an O dangling bond (backed by one Si) with added F near the interface of SiO2 on Si(001) (model 2), 3.8 Å into the amorphous SiO2 from interface 2
functional: DFT-r2SCAN
remark: one site in one model; one charge is only metastable; a lower structure may be missing; the passivant doesn't stay bonded at the defect; the defect moves or rebonds away from this site; its depth differs with its charge; the same calculation in HSE06 missed its lab check
-1/-2 trap level above the silicon valence band edge: 1.04 eV